Simulation summary

Within r2SCAN+D3(BJ), F2INbO4 [P1, no. 1] (remark: doubtful) is found to have a harmonic mean of the directional hole effective masses of 1.337 mₑ.
CoKO2 [P4/nmm, no. 129] was studied in r2SCAN+SOC (remark: not the ground state), where its maximum spin magnetic moment on a single atom equals 2.947 μ_B and its maximum absolute site-resolved orbital moment m_orb equals 0.075 μ_B.
Within HSE06, MgRhRuTi [F-43m, no. 216] is found to have a calculated Eg of 0.00 eV.
Within PBEsol, Al3AsInN3 [Pm, no. 6] is found to have a ΔEf of -0.71 eV/atom.
Within PBEsol, Cl6In2NaSc [R3, no. 146] is found to have a static dielectric constant κ of 18.0.
Within LDA, GeInS3 [C2/m, no. 12] is found to have an average electron effective mass of 0.28 mₑ.
Al2SSe2 [Imm2, no. 44] was studied in PBEsol, where its incompressibility equals 31 GPa.
BSe [R-3m] (at 1 GPa) was studied in rev-vdW-DF2, where its lowest optical-branch frequency at the BZ center (negative for an imaginary mode) equals 127.7 cm^-1.